First-principles data

Be9BO9N in Pmm2, orthorhombic | r2SCAN | V/N 7 Å³/atom
Nd2TiVO6 in P2/c | r2SCAN | bulk elastic modulus 177 GPa
HfCrNSe2 in P3, trigonal | r²SCAN+rVV10 (remark: the magnetic order is undecided) | magnetic moment 0.6 μB per atom
quartz-type germanium dioxide, no spin | r2SCAN | D_calc 4.26 g cm⁻³ | cohesive energy 4.95 eV atom⁻¹; vs expt.: GeO2 (hexagonal, P3121): density 4.23 g/cm³ (298 K), cohesive energy 4.9094 eV per atom (0 K)
Sc4FePd3Sb4 in P-43m | r²SCAN+rVV10 | D_calc 6.95 g cm⁻³ | energy relative to competing phases 67 meV/atom | cohesive energy 4.83 eV atom⁻¹ | density of states at the Fermi energy 0.15 per eV per atom
Fe2W4Ge in P4/nmm, tetragonal | r2SCAN (remark: the magnetic order is undecided) | largest site-resolved magnetic moment 2.81 μB | magnetic polarization J 0.59 T | absolute DOS spin polarization at E_F 14 % | energy by which FM order is favored over the best competing order 0.0 meV per magnetic atom
Cu2Bi2Se5 in P-3m1, trigonal | r²SCAN+rVV10 | D_calc 6.99 g cm⁻³ | energy relative to competing phases 19 meV/atom | cohesive energy 3.29 eV atom⁻¹ | density of states at the Fermi energy 0.28 per eV per atom
Ir2Mn in P-3m1, trigonal | r2SCAN | D_calc 17.51 g cm⁻³ | energy relative to competing phases 71 meV/atom | cohesive energy 6.08 eV atom⁻¹ | density of states at the Fermi energy 0.77 per eV per atom
AuCoCuSe3 in Pca21, orthorhombic | r²SCAN+rVV10 (remark: the magnetic order is undecided) | largest site-resolved magnetic moment 1.11 μB | magnetic polarization J 0.09 T | absolute DOS spin polarization at E_F 43 % | energy by which FM order is favored over the best competing order 0.0 meV per magnetic atom
aluminum orthoborate (AlBO3) in Pbcn, orthorhombic | diffusion Monte Carlo on cohesion (with LDA's fixed nodes) | E_coh (DMC) 6.56 eV atom⁻¹
Sn2Cr2S5 in Pc, monoclinic | r²SCAN+rVV10 (remark: the magnetic order is undecided) | magnetic moment 0.7 μB per atom
GaMnIr2 in R-3m, rhombohedral | r2SCAN | ΔH_f -0.3 eV atom⁻¹
Al3Pd4Sc in R-3m, rhombohedral | r2SCAN | modulus of elasticity in shear 45 GPa | E 122 GPa
GaGeSb in Imm2, orthorhombic | r²SCAN+rVV10 | magnetic moment 0.0 μB per atom
In2ScN3 in P3m1, trigonal | r2SCAN | V/N 15 Å³/atom
Sc4CS4 in P-1, triclinic | r2SCAN | ΔH_f -1.9 eV atom⁻¹
Pd19Ni2Sr9 in R-3m, rhombohedral | r2SCAN (remark: the magnetic order is undecided) | magnetic moment 0.1 μB per atom
Ni2TlTe2 in I4/mmm, tetragonal, (103) slab | r2SCAN | E_vac − E_F 4.4 eV
Mn2CuGa in P4/mmm, (111) surface | r2SCAN | E_vac − E_F 4.4 eV
Sc3Ge in Cmcm, orthorhombic | r2SCAN | largest site-resolved magnetic moment 0.30 μB | magnetic polarization J 0.00 T | absolute DOS spin polarization at E_F 0.00 % | energy by which FM order is favored over the best competing order -27 meV per magnetic atom
arsenolite (arsenic trioxide) | HSE06+D3 | ΔH_f -1.2 eV atom⁻¹; vs expt.: formation enthalpy -655.2 kJ/mol for As2O3 (octahedral, 298 K)
Au2Pd in Immm, orthorhombic | MS2 | V/N 16 Å³/atom
Be4Li2SiP2 in I4/mmm, tetragonal | r2SCAN | bulk elastic modulus 72 GPa
NiCu3O4 in P-1, triclinic | r²SCAN+U | ΔH_f -0.9 eV atom⁻¹
TcClF3 in P-1, triclinic | r²SCAN+rVV10 | ΔH_f -2.0 eV atom⁻¹
FeW in Pm-3m, cubic | r2SCAN | magnetic moment 1.0 μB per atom
AlMn2YGe in I4mm, tetragonal, (001) slab | r2SCAN | E_surf 1.6 J m-2
Th2MnN4 in I4/mmm, tetragonal | r2SCAN | magnetic moment 0.0 μB per atom
Bi2Tc2O7 in Fd-3m, (111) surface | r²SCAN+rVV10 | E_vac − E_VBM 3.9 eV
CuSrO2 in P42/mmc, tetragonal | r²SCAN+U | magnetic moment 0.0 μB per atom
B34O9S28 in P1, triclinic, (001) slab | r²SCAN+rVV10 | E_surf 0.1 J m-2
GaGe14As in F-43m, cubic, (111) slab | r2SCAN | E_surf 1.1 J m-2